r2SCAN gives the gold interstitial in niobium nitride (P-6m2, hexagonal) (remark: not checked against measurements; it pushes an atom of N off its site) a heat of solution of Au from bulk gold of 13.21 eV.
r2SCAN gives Mg diffusion in bulk Rh (remark: this method missed its lab check) an energy penalty for substitutional occupancy by Mg relative to its most stable state there of 0.00 eV and an energy of substitutional Mg paired with an Rh-site vacancy, relative to the lowest-energy Mg state there of 1.74 eV.
B3LYP-D4/C-PCM gives the second intermediate in the aqueous cleavage of the Ge-Si bond of Ge(OH)3-SiH3 (a cluster model of SiGe) by water (helped by NH3) (3 further explicit waters, etchant at 1 mol/L, associative path; at this point: with the bond broken and a new group on the center) a Ge–Si distance to the leaving group of 4.255 Å.
r2SCAN+rVV10 predicts that the reaction CCl4(g) → CCl3* + Cl* (dissociative adsorption) at the two atoms of one dimer (bare As and bare As) on bare c(4×4)β-reconstructed GaAs(001) surface (dimer at the centre of its block, simulation cell of 1.28 nm²) has a ZPE(adsorbed state before reaction) − ZPE(separated reactants) of 0.01 eV and a ZPE contribution to the overall reaction energy, from the separated reactants to the product of 0.00 eV.